Computed values

We ran DFT (r2SCAN) on hafnium germanide (HfGe) (Fm3̄m, No. 225) and found that its rms displacement along one axis at 0 K (Hf) is 0.031 Å and its rms displacement along one axis at 0 K (Ge) is 0.037 Å.
We ran r2SCAN+rVV10 on BiOS (I4/mmm, No. 139) (remark: without LO-TO splitting) and found that its top optical phonon is 520 cm⁻¹.
When IrP2O7 (P-1) (at 300 K) is calculated with DFT (r2SCAN), the cubic forces at classical thermal displacements percent of harmonic is 13, the four phonon percent of heat carrying phonons scattering is 19 and the tunnelling percent of conductivity is 4.
When potassium orthogermanate (P1̄, No. 2) (for T = 300 K) is calculated with DFT (r2SCAN), the lattice thermal conductivity is 1.1 W/(m K), the isotopically pure lattice thermal conductivity is 1.1 W/(m K), the lattice thermal conductivity in 100 nm grains is 1.0 W/(m K), the lattice thermal diffusivity is 0.58 mm²/s, the isochoric heat capacity is 1.93 MJ/(m³ K) and the heat capacity weighted anharmonic linewidth percent of frequency is 5.8.
We ran r2SCAN+rVV10 and r2SCAN on indium monotelluride (R3m, No. 160) and found that its strongest Raman line is 91 cm-1, its strongest Raman line percent of area is 94, its strongest Raman line efficiency is 22000 ×10⁻⁹ per cm per sr, its total Raman efficiency is 24000 ×10⁻⁹ per cm per sr and its mean electronic permittivity is 8.56.
We ran DFT (r2SCAN) on PSbTi₂ (P6₃/mmc, No. 194) and found that its energy of formation is -1.01 eV per atom.
We ran DFT (r2SCAN) on GeInNbO₆ (P4₂nm, No. 102) (remark: signs depend on the cell's orientation) and found that its electrons' part of the Pockels coefficient (r33) is 1.27 pm/V, its electrons' part of the Pockels coefficient (r51) is -0.11 pm/V and its electrons' part of the Pockels coefficient (r13) is -0.12 pm/V.
When electrons in C4H6ClLiO6 (P-1) is calculated with HSE06 with spin–orbit coupling (remark: The electrons are so heavy that they may hop rather than move in bands, which the calculation assumes), the Seebeck coefficient at 600 K (doping 1e+18 per cm³) is -768 μV/K, the Seebeck coefficient at 600 K (doping 1e+19 per cm³) is -569 μV/K, the Seebeck coefficient at 600 K (doping 1e+20 per cm³) is -371 μV/K and the Seebeck coefficient at 600 K (doping 1e+21 per cm³) is -173 μV/K.
When electron carriers in CaGe₃S₄ (Cmcm, No. 63) is calculated with HSE06 with spin–orbit coupling, the Seebeck coefficient at 900 K (doping 1e+18 per cm³) is -641 μV/K, the Seebeck coefficient at 900 K (doping 1e+19 per cm³) is -449 μV/K, the Seebeck coefficient at 900 K (doping 1e+20 per cm³) is -272 μV/K and the Seebeck coefficient at 900 K (doping 1e+21 per cm³) is -133 μV/K.
We ran DFT (r2SCAN) on Ba₄Se₃Si₂Te₅ (P1, No. 1) (remark: signs depend on the cell's orientation) and found that its second-harmonic coefficient (d22) is 4.69 pm/V, its second-harmonic coefficient (d13) is 4.69 pm/V, its second-harmonic coefficient (d16) is 3.09 pm/V, its second-harmonic coefficient (d23) is 2.80 pm/V, its second-harmonic coefficient (d33) is -2.64 pm/V and its second-harmonic coefficient (d11) is -2.61 pm/V.
When InLaOP (R3̄m, No. 166) is calculated with DFT (r2SCAN), the volume is 22.1 Å³ per atom.
We ran DFT (r2SCAN) on krieselite (Al₂F₂GeO₄) (for T = 600 K) and found that its lattice thermal conductivity within one 100 nm grain (a) is 6.6 W/(m K), its lattice thermal conductivity within one 100 nm grain (b) is 6.8 W/(m K) and its lattice thermal conductivity within one 100 nm grain (c) is 6.9 W/(m K).